First-principles data

A B_Hf center in monoclinic HfO₂ (spin magnetic moments of 1 and 0 μB in charge states 0 and -1, respectively) was studied in DD-r²SCAN (remark: it has rearranged away from the named sites; the host also self-traps holes; such values missed their lab check), where its vertical optical ionization energy, hole to the valence band, initial charge state 0 equals 2.84 eV. Within HSE06, a Mn_Ga center in InGaZnO₄ (indium gallium zinc oxide) [P2/m, No. 10] (no cation disorder, net spin moment per supercell 4 μB in charge state 0 and 5 μB in charge state -1) (remark: such energies were too low in their lab check) is found to have a vertical optical ionization energy, electron to the conduction band, initial charge state -1 of 1.58 eV and a vertical photoluminescence energy for hole capture at charge -1 of 1.44 eV. Within HSE06, a Cl_C center in 4H-SiC (at the h site of C, total magnetic moment 1 μ_B for q = 0 and 0 μ_B for q = -1) (remark: such energies were too low in their lab check) is found to have a vertical optical ionization energy, electron to the conduction band, initial charge state -1 of 0.88 eV and a vertical photoluminescence energy for hole capture at charge -1 of 2.26 eV. Within r²SCAN, a vacancy of O in α-quartz SiO2 [P3221] (net spin 0 μB at charge 0 and 1 μB at charge -1) (remark: the same atoms are lower as another defect; one charge would lose its carrier to a band; such energies were too low in their lab check) is found to have a vertical optical ionization energy, electron to the conduction band, initial charge state -1 of 1.72 eV and a vertical photoluminescence energy for hole capture at charge -1 of 4.89 eV. An As_N center in β-Si₃N₄ (3-coordinate N site, mean N–Si bond length 1.74 Å, spin-only moments 1 μB (charge -1) and 0 μB (charge -2), charge -2 in a higher-lying local minimum) was studied in r²SCAN (remark: one charge is never the lowest (negative U); such energies were too low in their lab check), where its vertical optical ionization energy, electron to the conduction band, initial charge state -2 equals 2.35 eV and its vertical photoluminescence energy for hole capture at charge -2 equals 2.64 eV. An Y_Hf center in ordered Hf₀.₅Zr₀.₅O₂ [Pc, No. 7] (spin magnetic moments of 1 and 0 μB in charge states 0 and -1, respectively) was studied in DD-r²SCAN (remark: the same atoms are lower as another defect; the host also self-traps holes; such values missed their lab check), where its vertical optical ionization energy, hole to the valence band, initial charge state 0 equals 2.34 eV. Within r²SCAN, a Br_O center in α-Al₂O₃ (spin magnetic moments of 1 and 0 μB in charge states 0 and -1, respectively) (remark: one charge is never the lowest (negative U); such energies were too low in their lab check) is found to have a vertical optical ionization energy, electron to the conduction band, initial charge state -1 of 2.34 eV and a vertical photoluminescence energy for hole capture at charge -1 of 4.81 eV.